Calculated properties

RPBE on r2SCAN geometries gives Si migration by the vacancy mechanism in Hf (space group P63/mmc) (on Hf's site, paired with a vacancy of Hf) (remark: the same calculation in r2SCAN missed its lab check on differences between solutes) an Ea for diffusion, equilibrium cv of 3.06 eV and an activation energy of diffusion at a fixed vacancy concentration of 0.81 eV.